Simulation summary

crystal	space group	system	lab value	method	remark	result
Al<sub>2</sub>PtRh<sub>2</sub>IrMn<sub>2</sub>	I-4, no. 82	-	-	r2SCAN meta-GGA	-	enthalpy of formation -0.9 eV/atom
Bi2AsSe2	C2/m	at 6 GPa	-	r²SCAN+D3(BJ)	-	lattice parameter a 10.73 Å; cell length b 4.049 Å; c lattice constant 12.35 Å; calculated density 8.771 g/cm3; mean nearest-neighbor separation 2.642 Å; minimum first-shell distance around Bi 2.657 Å
Sn<sub>3</sub>In<sub>3</sub>Pd<sub>4</sub>	P3m1, no. 156	-	-	PET-OMat-S (machine-learned potential)	-	average volume per atom 22 Å³/atom
Y3Sc2InN6	Pmm2	-	-	vdW-DF-cx	-	calculated direct gap E<sub>g</sub>,dir 0.461 eV
Pd3Ir	P63/mmc	-	-	PET-OMat-S (machine-learned potential)	-	average volume per atom 15 Å³/atom
HgMn<sub>2</sub>S<sub>2</sub>Te	I-4m2, no. 119	-	-	DFT (PBEsol)	not the ground state	calculated electronic band gap 0.0 eV
Ti2Si2MoC5	P3m1	P3m1 order with 12% unlike pairs	-	revTPSS	doubtful: it includes the strain energy of another functional's geometry	total energy minus that of the P3m1 configuration in which 25% of pairs are unlike 13.05 meV atom⁻¹
BiAsTe<sub>3</sub>	R3m, no. 160	-	-	r²SCAN+D3(BJ)	-	enthalpy of formation -0.1 eV/atom
SnW<sub>2</sub>S<sub>6</sub>	P3m1, no. 156	-	-	HSE06+D3(BJ)	-	calculated direct gap E<sub>g</sub>,dir 1.767 eV
Fe<sub>4</sub>V<sub>3</sub>TiTa<sub>4</sub>	P2/m, no. 10	-	-	PET-OMat-S (machine-learned potential)	-	enthalpy of formation -0.2 eV/atom
Cu3Au-type Cu<sub>3</sub>Pt	-	uniaxially strained by -3% along [110]	unstrained Cu3Pt (ordered L1_2, Pm-3m): band gap 0 eV (metallic, no gap)	HSE06 hybrid DFT	-	calculated electronic band gap 0.0 eV
CuCoIrW	F-43m, no. 216	-	-	HSE06 hybrid DFT	-	spin polarization around the Fermi energy 70.84 %
Al<sub>2</sub>InNSb<sub>2</sub>	Cm, no. 8	-	-	MS-PBEl	doubtful: it includes the strain energy of another functional's geometry	enthalpy of formation -0.2 eV/atom
SnSb<sub>3</sub>	I4/mmm, no. 139	-	-	r2SCAN meta-GGA	-	enthalpy of formation 0.0 eV/atom
RuCoSc<sub>10</sub>	P-1, no. 2	-	-	DFT (PBEsol)	doubtful: the average over energy may be far from the value at the Fermi level itself, and can even change the other way	electronic DOS in a window of about ±0.4 eV centered on the Fermi energy 1.230 states/eV per atom
BiNi<sub>3</sub>	I4/mmm, no. 139	-	-	HSE06 hybrid DFT	doubtful: it relaxed to a cell whose proportions differ from the given one's by over 8%	average volume per atom 13 Å³/atom